Computed values

- β-Si₃N₄(0001) terminated with 6.0 NH₂/nm² and 6.0 NH/nm², etch step (*N)2(*NH)Si(NH2) + H2O(g) → (*N)(*NH)Si(NH2)(OH) + *NH (H2O breaking the Si-N back bond (to *N)), 1.50 nm² cell: rev-vdW-DF2//r²SCAN+rVV10 (remark: r2SCAN+rVV10 missed its lab check on barriers; the saddle may be that of another motion) activation barrier (from the adsorbed state) 2.13 eV, transition-state energy (relative to the separated reactants) 1.69 eV, reverse barrier 0.62 eV
- gas-phase dissociative ionization e⁻ + tBuNH2 → (CH3)2CNH2⁺ + CH3 + 2 e⁻, parent molecule: tert-butylamine: ωB97M-V//ωB97X-D3(BJ) thermochemical threshold energy at 0 K 8.65 eV